[r2SCAN] a-In–Ga–Zn–O with cation ratio In:Ga:Zn = 3:2:1, O atom (bonded to 2 Ga and 1 Zn; 3.90 Å from the defect) at an O vacancy (charge 0; the missing O was bonded to 3 In; nearest metals In at 1.7 Å, In at 2.0 Å, In at 2.3 Å, Ga at 3.0 Å and Ga at 3.5 Å) (remark: such values missed their lab check; a learned potential made the glass): ¹⁷O QCC (C_Q) = 4.98 MHz, quadrupolar asymmetry parameter ηQ = 0.54
[r²SCAN with semicore states] amorphous In2O3, O atom (bonded to 4 In at 2.10 to 2.18 Å), defect-free, quenched sample 6 (remark: such values missed their lab check; a learned potential made the glass): ¹⁷O QCC (C_Q) = 2.19 MHz